Simulation summary

| Crystal | Space group | Case | Theory | Distance from F to Ga (the 4th to 6th nearest Ga) [Å] | Stretching force constant between F and Ga (the 4th to 6th nearest Ga) [eV/Å²] |
|---|---|---|---|---|---|
| wurtzite GaN | P63mc | interstitial F, charge -1 | PBEsol | 2.55 | -0.2 |